Cu adatom on a pseudomorphic monolayer of Pd on Cu(111) | r²SCAN+rVV10 (remark: not checked against measurements; the adatom is metastable, as it's lower once it enters or rearranges the surface; the adatom is partly embedded, or the surface buckles under it; the added element's arrangement is assumed) | barrier for replacement of a surface-layer atom by the adatom (exchange process): 0.904 eV